{"formula": "interstitial O at the Σ75 (3 4̄ 0)/(2 1̄1 10) 52.2° asymmetric grain boundary in CsCl-type NiAl", "case": "site ranked 100 of 141 from the most stable by a learned potential, 0.81 solute atoms per nm²", "xc": "DFT-r2SCAN", "remark": "not checked against measurements; counted from an added atom in the bulk, though it's lower there on a host's site; may depend on the cell's size", "segregation energy from an interstitial site in bulk NiAl (negative if bound) [eV]": -0.34}
{"formula": "interstitial F at the NiAl(110)/bilayer graphene coincidence interface", "case": "one solute atom per 1.04 nm², matched at 9:20 surface cells, rotated by 30°, graphene strained by 0.8% and -1.2%", "xc": "r²SCAN+rVV10", "remark": "not checked against measurements; an idealized interface, with no sites tried inside the graphene", "energy of the solute at its most stable segregation site minus that at an interstitial site in bulk NiAl [eV]": -3.58}